Computed values

TaNbRu2Co2 [Imm2], -0.5% axial strain in the [010] direction by GGA-PBEsol -> density of states within about 0.2 eV of the Fermi level 1.346 states/eV per atom, energy relative to the unstrained cell 0.358 meV/atom, uniaxial stress, positive in tension -1.466 GPa